Simulation summary

formula; space group; case; theory; Bader charge of Cd [e]; magnetic moment of Cd [μB]; relaxation volume [Å³]; shortest Cd-N distance [Å]
TiTaN2; I41/amd; Cd on Ti's site, an ordered alloy; r2SCAN; 1.14; 0; 7.7; 2.27